r²SCAN run on Mn solute at the Σ9(221)[1-10] STGB in fcc Ir, Ir-site substitution, d = 3.7 Å from the GB plane, GB area per solute 0.89 nm² (remark: this method missed its lab check) finished: impurity segregation energy with respect to the substitutional position in bulk Ir (negative = attractive) = -0.15 eV